Simulation summary

r²SCANh predicts that Ca2RhNbO6 [P21/c, monoclinic] has a magnetic moment of 0.0 μB per atom.

r2SCAN meta-GGA gives Co2AlP [P4/mmm] a magnetic moment of 0.0 μB per atom.

r²SCAN+rVV10 predicts that Cs2S6O19 [P-1, triclinic] has a magnetic moment of 0.0 μB per atom.

r²SCAN+rVV10 predicts that InNb3O6 [P-62m] has a magnetic moment of 0.0 μB per atom.

r2SCAN meta-GGA gives W28Mo3N48 [P31m] (remark: the magnetic order is undecided) a magnetic moment of 0.0 μB per atom.

r2SCAN meta-GGA gives SrCe2O4 [Pnma] (remark: the magnetic order is undecided) a magnetic moment of 0.3 μB per atom.

r²SCAN+rVV10 gives Mg2HgZnSe4 [I-42m] a magnetic moment of 0.0 μB per atom.

r²SCAN+rVV10 gives BiAlTe3 [P21/m, monoclinic] a magnetic moment of 0.0 μB per atom.